Calculated properties

With DFT (r2SCAN), we obtain for Ni$_{12}$ZnSb$_{3}$ [P4/mmm, No. 123] a net spin magnetisation including spin-orbit coupling of 1.08 μB per formula unit. Calculations on Rb$_{2}$GaPu$_{3}$O$_{12}$ [C2/m, No. 12] with r2SCAN+U yield a net spin magnetisation including spin-orbit coupling of 2.79 μB per formula unit.